SnInS₂Br (space group P2₁/m), 2D slab, 1 layer by r2SCAN+rVV10 -> energy of cleavage 0.31 J m-2
HfPt3Se8 (space group C2/m), sheet, 1 layer by HSE06+D3 -> computed band-gap energy 1.36 eV